First-principles data

bare monoclinic HfO2(001), C atom (in C2H3O; bonded to O and C, and to O of the surface) of reacted acetic acid (split into C2H3O (on Hf and O) and OH (on Hf)), coverage 0.95 per nm² / PBEsol ΔSCF on r2SCAN+rVV10 geometries (remark: its lab check passed, but had no case like this; the surface is metastable, as it has a lower form; other products may be lower; less sure, as electrons probably drifted into a level that the hole pulls down) / binding energy Eb of the carbon 1s level with respect to the vacuum level of the surface without adsorbates (calibrated to one measured line): 294.74 eV
AlCl3 adsorption complex on an isolated two-dimensional MoS2 single layer, non-dissociative adsorption, θ = 0.72 nm⁻² / rev-vdW-DF2//r2SCAN+rVV10 (remark: not checked against measurements) / E(adsorbate/surface) − E(surface) − ½E(Al2Cl6): -0.08 eV
the gas-phase dissociative electron attachment e⁻ + 4-MeC6H4NH2 → C6H6N (SMILES Nc1cc[c]cc1) + CH3⁻, parent molecule: 4-methylaniline / ωB97M-V//ωB97X-D3(BJ) (remark: not checked against measurements) / thermochemical threshold Eth(0 K): 4.43 eV
the gas-phase dissociative ionization e⁻ + AlMe2(NCO) → AlMe2 + NCO⁺ + 2 e⁻ / r2SCAN-D4//ωB97X-D3(BJ) (remark: not checked against measurements) / thermochemical threshold Eth(0 K): 17.01 eV